Simulation summary

According to r2SCAN, Na2BiNbO6(01-12) surface [R3, no. 146] (remark: may be polar) has a surface formation energy of 0.95 J m-2. According to r2SCAN, Co2SiP(100) surface [C2/m, no. 12] (no spin) has a surface formation energy of 1.70 J m-2. According to r²SCAN+rVV10, the (331) surface of Pt9As8 [Fm-3m] has a surface formation energy of 1.22 J m-2. According to r2SCAN, the (051) surface of CuBeAlSiPN5 [C2221] has a surface formation energy of 2.27 J m-2.